Simulation summary

| Compound | Symmetry | Case | Theory | Remark | Result |
|---|---|---|---|---|---|
| Ba2PbZr3O9 | C2, #5 | +2.4% equibiaxial strain in (100) | DFT-r2SCAN | - | strain energy Es 13.57 meV per atom; mean biaxial stress (tension positive) 6.079 GPa |
| monoclinic AlNbO4 | C2/m, #12 | uniaxial [010] strain of +1.5%, laterally clamped | DFT-r2SCAN | - | strain energy Es 2.822 meV per atom; uniaxial stress (tension positive) 5.041 GPa |
| SnGe4Se3Te2 | I4mm | +2% biaxial strain in the (110) plane, other dimensions held | MACE-MPA-0 (machine-learned potential) | - | strain energy Es 6.614 meV per atom; mean biaxial stress (tension positive) 1.913 GPa |
| C12H16CdN2S8 | C2/m, #12 | +1.6% biaxial strain parallel to (010), zero out-of-plane strain | r2SCAN+D3(BJ) | - | strain energy Es 0.753 meV per atom; mean biaxial stress (tension positive) 0.546 GPa |
| U4ReOsAl6 | P-3m1, #164 | uniaxial [0001] strain of +4.5%, laterally clamped | DFT-r2SCAN | doubtful | strain energy Es 25.10 meV per atom; uniaxial stress (tension positive) 9.132 GPa |
| ZrTiN2 | C2/m | -3% uniaxial strain along [100] | PET-OMat-S (machine-learned potential) | - | strain energy Es 9.687 meV per atom; uniaxial stress (tension positive) -9.399 GPa |
| DyTi2InGa3 | Fmm2 | +5.4% shear strain between [001] and [010] | MACE-MPA-0 (machine-learned potential) | - | strain energy Es 5.722 meV per atom; shear stress σs 1.794 GPa |
| Cs3NbO4 | Imm2, #44 | -0.75% equibiaxial strain in (001) | PET-OMAD-S (machine-learned potential) | - | strain energy Es 0.391 meV per atom; mean biaxial stress (tension positive) -0.335 GPa |
| Fe3GaN | Cmcm | +1.5% biaxial strain in the (001) plane, other dimensions held | PET-OMat-S (machine-learned potential) | - | strain energy Es 5.135 meV per atom; mean biaxial stress (tension positive) 4.812 GPa |
| Cs2InBiI6 | Fm-3m, #225 | +3% equibiaxial strain in (111) | DFT (LDA) | - | strain energy Es 4.227 meV per atom; mean biaxial stress (tension positive) 0.494 GPa |
| Co2Cu4Al | C2/m | -1% biaxial strain in the (001) plane | EAM (force field) | doubtful: it relaxed to a cell whose proportions differ from the given one's by over 8% | strain energy Es 1.383 meV per atom; mean biaxial stress (tension positive) -1.841 GPa |
| Ge6SnTe8 | R-3, #148 | +1.5% shear, axes [11-20] and [0001] | r2SCAN+rVV10 | - | strain energy Es 0.176 meV per atom; shear stress σs 0.126 GPa |
| C7H6FN3O4S2 | P1, #1 | +2.4% biaxial strain parallel to (001), zero out-of-plane strain | r2SCAN+D3(BJ) | - | strain energy Es 1.075 meV per atom; mean biaxial stress (tension positive) 0.650 GPa |
| SnGe4Si7 | Cm, #8 | -1% equibiaxial strain in (010) | DFT (LDA) | - | strain energy Es 2.563 meV per atom; mean biaxial stress (tension positive) -1.917 GPa |
| Pd5Cu4 | I4/mmm, #139 | -1% equibiaxial strain in (100) | PET-MAD-S 1.6 (machine-learned potential) | - | strain energy Es 1.855 meV per atom; mean biaxial stress (tension positive) -2.199 GPa |
| ordered Sn2.5Si1.5Pb | Imm2, #44 | -0.5% equibiaxial strain in (001) | MACE-MPA-0 (machine-learned potential) | doubtful: it relaxed to a cell whose proportions differ from the given one's by over 8% | strain energy Es 0.108 meV per atom; mean biaxial stress (tension positive) -0.107 GPa |